When a neutral vacant Zr site (Va_Zr) in ordered Zr₀.₅Ti₀.₅N (R3̄m) (28-atom cell, from the pure elements) is calculated with optB88-vdW (remark: doubtful: it includes the strain energy of another functional's geometry), the defect formation energy is 2.18 eV. We ran MACE-MPA-0 (machine-learned potential) on a neutral Sc-on-Fe antisite in ScHfFe4 (F-43m) (24-atom cell, from the pure elements) and found that its defect formation energy is 2.00 eV. When a neutral vacant N site (Va_N) (site 1 of 6) in Al₅ScN₆ (Cm) (36-atom cell, from the pure elements) is calculated with GGA-PBEsol, the defect formation energy is 5.16 eV. When a neutral vacant Ga site (Va_Ga) (site 4 of 4) in AlGa₄InN₆ (P3m1) (36-atom cell, from the pure elements) is calculated with GGA-PBE (remark: doubtful: it includes the strain energy of another functional's geometry), the defect formation energy is 7.44 eV. When a neutral Nb vacancy (site 4 of 4) in Nb6BC3 (C2) (30-atom cell, from the pure elements) is calculated with r²SCAN+D3(BJ), the defect formation energy is 3.44 eV. We ran MACE-MPA-0 (machine-learned potential) on a neutral Sc antisite on the In site (Sc_In) (site 2 of 2) in ordered Sc₀.₅In₀.₅N (P2/m) (24-atom cell, from the pure elements) and found that its defect formation energy is -4.60 eV. When a neutral vacant Cd site (Va_Cd) in CdAu (R3̄m) (32-atom cell, Au-rich) is calculated with PET-OMat-S (machine-learned potential), the defect formation energy is 0.28 eV. We ran rev-vdW-DF2 on a neutral O interstitial (Oᵢ) in BN (Fmm2) (24-atom cell, B-rich) and found that its defect formation energy is 1.47 eV.